DFT results

Calculations on LuMnFeO₄ in P2/m with DFT (r2SCAN) yield a magnetic moment of 0.0 μB/atom.
With DFT (r2SCAN), we obtain for Lu2ThWO8 in I-4 a formation energy of -3.4 eV/atom.
With DFT (r2SCAN), we obtain for Ti₃Be₅ in P4/mmm a shear modulus of 96 GPa and a Young's modulus of 227 GPa.
With diffusion Monte Carlo on cohesion (with LDA's fixed nodes, against r²SCAN), we obtain for BrF5 in Pnma a correction by diffusion Monte Carlo to the cohesive energy of -0.18 eV per atom.
With DFT (PBE), we obtain for Nb₂MoRh in P4₂/mmc a formation energy of -0.2 eV/atom.
With hybrid DFT (HSE06), we obtain for Ba2CdWO6 in C2/m a theoretical band gap of 4.7 eV.
Calculations on NbVB₄ in P6/mmm with DFT (r2SCAN) yield a formation energy of -0.8 eV/atom.
Calculations on manganese(II) fluoride (MnF₂) in P3̄1m (transition: Curie) with r²SCAN+U fit to orders yield a Curie-Weiss temperature by the fit to orders of -80 K, a magnon bandwidth by the fit to orders of 12 meV and a spin-wave stiffness by the fit to orders of 62 meV Å². In experiments on MnF2 (P42/mnm), the Curie-Weiss temperature is -80 K (approximate, magnetic susceptibility).
Calculations on MnFe₂SiN₄ in Pmn2₁ with DFT (r2SCAN) yield a density of 4.74 g/cm³ and a cohesive energy of 5.10 eV/atom.
With G0W0@r²SCAN, we obtain for MgSn(BO3)2 in R-3 (start: r²SCAN) a least direct gap by G0W0 from r2SCAN of 7.11 eV and an excess of the least direct gap over the band gap by G0W0 from r2SCAN of 0.07 eV.
Calculations on tetragonal LiErO₂ with hybrid DFT (HSE06) (remark: 4f levels left out) yield a theoretical band gap of 6.0 eV.
With DFT (r2SCAN), we obtain for YbNi in Pnma (remark: the magnetic order is undecided) a magnetic moment of 0.0 μB/atom.
Calculations on FeGa₂O₄ spinel with r²SCAN+rVV10 yield a theoretical band gap of 0.1 eV.
With DFT (r2SCAN), we obtain for LiSrAs in Pnma a formation energy of -1.2 eV/atom.
With DFT (r2SCAN), we obtain for TlCuF3 in I4/mcm a largest atomic moment of 0.72 μB, a magnetisation of 0.00 T and a lead of parallel spins over the best other order of -60 meV per magnetic atom.
Calculations on ThNi₄Be₅Si₄ in I4/mcm with DFT (r2SCAN) yield a density of 6.46 g/cm³, a cohesive energy of 4.94 eV/atom and a states at Fermi level of 0.261 per eV per atom.